Calculated properties

When mercury-site aluminum in monoclinic Cd2HgTe3 (Cc, #9) (1 out of 6) is calculated with DFT (PBEsol) (remark: doubtful), the substitution energy is 0.00 eV.

We ran HSE03 on silicon-site arsenic in tetragonal Mg2LaSi2 (I4/mmm, #139) (x_As = 4.17%) and found that its density of states within about 0.4 eV of the Fermi level is 0.360 states/eV per atom.